Simulation summary

With hybrid DFT (HSE06), we obtain for a neutral Zn vacancy in Hg2Zn2OF6 (Fd-3m) (44-atom cell, from the pure elements) (remark: doubtful: it includes the strain energy of another functional's geometry) a defect formation energy of 8.78 eV.
Calculations on a neutral Au-on-Cu antisite defect (next to 1 Au, 1 Cu and 6 Sn) in AuCu₃Sn₂Bi₂ (#156) (32-atom simulation cell, with respect to the elemental phases) with DFT (r2SCAN) yield a defect formation energy of -0.26 eV.